When gaseous FeCpH(CO) (name: carbonyl(cyclopentadienyl)hydridoiron) is calculated with ωB97M-V//ωB97X-D3(BJ) (remark: the singlet is spin-contaminated, so the true gap may differ much), the ΔE_elec(singlet − triplet) is 0.40 eV. We ran ωB97M-V//ωB97X-D3(BJ) on gaseous OsF3⁺ (triplet, cation of: osmium trifluoride) (remark: the singlet is spin-contaminated, so the true gap is probably about twice this) and found that its ΔE_elec(singlet − triplet) is 0.41 eV. When gaseous WF(NH2) (name: amidofluorotungsten) is calculated with PBE0-D3(BJ)//ωB97X-D3(BJ) (remark: the singlet is spin-contaminated, so the true gap is probably about twice this; a ground state's spin is unsure), the ΔE_elec(singlet − triplet) is 0.25 eV. We ran PBE0-D3(BJ)//ωB97X-D3(BJ) on gaseous TaCl(NMe2)⁺ (triplet, cation of: chloro(dimethylamido)tantalum) (remark: the singlet is spin-contaminated, so the true gap may differ much; a ground state's spin is unsure) and found that its ΔE_elec(singlet − triplet) is 0.09 eV.